Computed values

Task: estimate the HSE06-D3(BJ)//r2SCAN+rVV10 result for an inhibitor layer of aniline (bound by aniline → C6H6N* + H*) on clean, unfunctionalized surface of amorphous HfO2 (1.19 nm² supercell) (remark: r2SCAN+rVV10 missed its lab check on layers' densities and losses; one patch of a glass that a learned potential made).
Answer: saturation coverage, until sites run out or further molecules gain over 0.5 eV less than the first 1.7 molecules per nm²

Q: What does rev-vdW-DF2//r2SCAN+rVV10 give for an inhibitor layer of 1-hexene (bound by BuCHCH2 → C6H11* + ½ H2) on clean Cu(111) (1.48 nm² supercell) (remark: r2SCAN+rVV10 missed its lab check on layers' densities and losses; the full layer is unfavourable at 200 °C and 100 Pa)?
A: The saturation coverage, until sites run out or further molecules gain over 0.5 eV less than the first is 2.7 molecules per nm².

Task: estimate the ωB97M-V//r2SCAN+rVV10 result for an inhibitor layer of trimethoxy(phenyl)silane (bound by SiPh(OMe)3 + H* → SiC8H11O2* + CH4O) on amorphous Si3N4 with 4.3 NH2 and 4.3 NH per nm² (1.16 nm² cell) (remark: r2SCAN+rVV10 missed its lab check on layers' densities and losses; one patch of a glass that a learned potential made; the slab has a lower form; this layer may not form).
Answer: saturation coverage, until sites run out or further molecules gain over 0.5 eV less than the first 1.7 molecules per nm²

Q: What does ωB97M-V//r2SCAN+rVV10 give for an inhibitor layer of butyltrihydroxysilane (bound by Si(nBu)(OH)3 + H* → SiC4H11O2* + H2O) on amorphous SiO2 with 4.1 OH per nm² (1.45 nm² cell) (remark: r2SCAN+rVV10 missed its lab check on layers' densities and losses; one patch of a glass that a learned potential made; the slab has a lower form)?
A: The saturation coverage, until sites run out or further molecules gain over 0.5 eV less than the first is 2.8 molecules per nm².

Q: What does rev-vdW-DF2//r2SCAN+rVV10 give for an inhibitor layer of trimethylamine (bound by NMe3 → NMe3*) on amorphous Al2O3 with 7.2 OH/nm² (1.11 nm² supercell) (remark: r2SCAN+rVV10 missed its lab check on layers' densities and losses; another form might fill its gaps; one patch of a glass that a learned potential made; the slab has a lower form; this layer may not form)?
A: The saturation coverage, until sites run out or further molecules gain over 0.5 eV less than the first is 0.9 molecules per nm².

Q: What does RPBE//r2SCAN+rVV10 give for an inhibitor layer of acetylacetone (enol) (bound by Hacac → C5H7O2* + ½ H2) on clean W(110) (1.48 nm² supercell) (remark: r2SCAN+rVV10 missed its lab check on layers' densities and losses; this form may be reached only by further steps)?
A: The saturation coverage, until sites run out or further molecules gain over 2.0 eV less than the first is 2.7 molecules per nm².

Task: estimate the rev-vdW-DF2//r2SCAN+rVV10 result for an inhibitor layer of thiophene (bound by thiophene → C4H4S*) on clean Mo(110) (1.54 nm² supercell) (remark: r2SCAN+rVV10 missed its lab check on layers' densities and losses; a denser layer of further products may form).
Answer: saturation coverage, until sites run out or further molecules gain over 2.0 eV less than the first 2.6 molecules per nm²

Q: What does optB88-vdW//r2SCAN+rVV10 give for an inhibitor layer of isopropanol (bound by iPrOH → C3H7O* + ½ H2) on bare TiN(100) (1.78 nm² cell) (remark: r2SCAN+rVV10 missed its lab check on layers' densities and losses; its electronic state is in doubt)?
A: The saturation coverage, until sites run out or further molecules gain over 1.0 eV less than the first is 5.0 molecules per nm².